Simulation summary

WAsO5 (space group Pnma), on the lattice of WPO5 | PBE | computed band gap 0.0 eV
AuCu3O2 (space group R-3m), at 2.5 GPa | GW (G0W0 from PBE) | computed band gap 1.0 eV